According to HSE06 on r²SCAN geometries, a Ga atom (bonded to 4 O; to 5 O without the defect; 1.85 Å from the defect) at an O vacancy (charge 0; the missing O was bonded to 2 Ga and 2 Zn; nearest metals Zn at 1.6 Å, Zn at 1.6 Å, Ga at 1.9 Å, Ga at 2.5 Å and Ga at 3.5 Å) in amorphous Ga-Zn mixed oxide with a molar Ga-to-Zn ratio of 2:1 (remark: such values missed their lab check; a learned potential made the glass) has a ⁷¹Ga quadrupole coupling C_Q (eQV_zz/h) of -29.0 MHz.

At the DFT (r2SCAN) level, a Ga atom (bonded to 4 O; 3.94 Å from the defect) at interstitial H (charge +1; as a hydroxyl; nearest metals Ga at 2.4 Å, Ga at 2.5 Å, Ga at 2.7 Å, Ga at 3.0 Å and Ga at 3.5 Å) in glassy Ga2O3 (remark: such values missed their lab check; a learned potential made the glass; includes a lasting rearrangement of the glass) shows a ⁷¹Ga quadrupole coupling C_Q (eQV_zz/h) of 27.9 MHz and an asymmetry parameter η of the electric field gradient tensor of 0.55.

According to DFT (r2SCAN), a Ga atom (with a share of the trapped electrons; neighbours O at 1.84, 1.95 and 2.05 Å; nearest metal Ga at 2.63 Å; 1.49 Å from the defect) at an O vacancy (charge 0; the missing O was bonded to 3 Ga; nearest metals Ga at 1.5 Å, Ga at 1.5 Å, Ga at 2.4 Å, Ga at 3.0 Å and Ga at 3.0 Å) in amorphous In-Ga oxide (In:Ga = 1:2) (remark: such values missed their lab check; a learned potential made the glass) has a ⁷¹Ga quadrupole coupling C_Q (eQV_zz/h) of -32.3 MHz and an asymmetry parameter η of the electric field gradient tensor of 0.44.

According to LAK on r²SCAN geometries, a Ga atom (bonded to 4 O; 3.61 Å from the defect) at an O vacancy holding one H (charge +1; as H on metal; the missing O was bonded to 1 In and 2 Ga; nearest metals Ga at 2.0 Å, In at 2.1 Å, Ga at 3.0 Å, Ga at 3.1 Å and Ga at 3.6 Å) in amorphous In-Ga oxide (In:Ga = 1:5) (remark: such values missed their lab check; a learned potential made the glass) has a ⁷¹Ga quadrupole coupling C_Q (eQV_zz/h) of 22.4 MHz.

According to HSE06 on r²SCAN geometries, a Ga atom (bonded to 6 O at 1.96 to 2.07 Å) in amorphous indium gallium zinc oxide with an atomic ratio of In:Ga:Zn = 1:4:1 (no defects, quench #5) (remark: such values missed their lab check; a learned potential made the glass; the sign means little, as η is near 1) has a ⁷¹Ga quadrupole coupling C_Q (eQV_zz/h) of -8.7 MHz.

At the HSE06 on r²SCAN geometries level, a Ga atom (bonded to 4 O at 1.83 to 1.87 Å) (the 3rd highest in coupling of 3 such) in amorphous Ga-Zn oxide (Ga:Zn = 5:1) (defect-free, quenched sample 4) (remark: such values missed their lab check; a learned potential made the glass) shows a ⁷¹Ga quadrupole coupling C_Q (eQV_zz/h) of -17.7 MHz.